Calculated properties

Compound, Space group, Case, Functional, Remark, Result
Al adatom on free-standing monolayer 2H-MoSe2, -, -, rev-vdW-DF2, depends on the cell's size; such values missed their lab check, (+1/0) charge transition level above the VBM 1.08 eV; donor ionization energy (+1/0) 0.41 eV; position of the +1/0 defect transition level relative to E_vac -4.45 eV
(101) surface of α-cristobalite SiO2 with a single-silanol density of 4.9 nm⁻², -, "etch step (*O)2SnF2 + HF(g) → (*O)SnF3···*OH (HF adding across the Sn-O back bond; once the site has reacted with 1 HF; Sn in place of the reacting Si atom; the site also has a dative bond to *OH), 1.63 nm² cell", r2SCAN+rVV10, -, interatomic distance between the newly bonded Sn and F atoms in the product 1.94 Å; interatomic distance between the newly bonded O and H atoms in the product 0.97 Å
hydroxylated m-ZrO2(-111) with 4.5 bridging OH/nm², -, "reaction O-H* + MoCl5 → O-MoCl4* + HCl at a full inhibitor layer of (dimethylamino)trimethylsilane (bound by SiMe3(NMe2) + H* → SiC3H9* + C2H7N; 3.0 per nm²), 1.33 nm² cell", optB88-vdW//r2SCAN+rVV10, "not checked against measurements; from a constrained structure, not a true saddle", "E_TS − E(separated reactants) 1.97 eV; activation energy E_a referenced to the adsorbed state 2.52 eV; transition-state destabilization by the inhibitor (positive if raised), inhibited minus uninhibited surface at their respective best sites 3.84 eV"
bare Mo(110), -, "reaction MoCl5 → MoCl4* + Cl* at a full inhibitor layer of diethyl disulfide (bound by Et2S2 → 2 C2H5S*; 2.6 per nm²), 1.54 nm² cell, gas at 10 Pa", transition-state theory on rev-vdW-DF2//r2SCAN+rVV10, "not checked against measurements; an upper limit; the inhibitors move aside, over an unknown barrier; with estimated vibrations", log10 of the reaction probability at 400 °C 0.0
"missing O atom with H added, near the boundary of amorphous SiO2 on amorphous InGaZnO4", -, 2.2 Å into the amorphous InGaZnO4 from interface 1, HISS, one site in one model; one charge is only metastable; the glass itself may hold the carrier; the passivant doesn't stay bonded at the defect; includes a wider rearrangement of the stack; its depth differs with its charge; the same calculation in HSE06 missed its lab check, "E(+3/+2) − E_V, with E_V of amorphous InGaZnO4 4.51 eV"
the gas-phase dissociative electron attachment e⁻ + Et2S → CH3CH2S + C2H5⁻, -, parent molecule: diethyl sulfide, B2GP-PLYP-D3(BJ)//ωB97X-D3(BJ), not checked against measurements, thermochemical threshold E_th(0 K) 3.28 eV
CN4Si2, "Aea2, #41", substitutional Al impurity at the C site, r²SCAN, the spin is unsure, Al local moment for q = 0 (PAW sphere) -0.02 μB
N_O in amorphous In-Zn oxide (In:Zn = 1:2), -, "at an O site originally bonded to Zn at 2.02 Å, Zn at 2.04 Å, In at 2.09 Å, In at 2.16 Å", HSE06 (relaxed in HSE06), "a learned potential made the glass; not checked against measurements, and a related check on crystals missed; one site in one model", "energy of reaction of ½N2 with the oxygen vacancy of charge 0 to give a filled site of charge -1 (Fermi level at the bottom of the conduction band, negative if energetically favourable) 1.22 eV; energy of reaction of ½N2 with the oxygen vacancy of charge +2 to give a filled site of charge -1 (Fermi level at the bottom of the conduction band, negative if energetically favourable) 1.66 eV"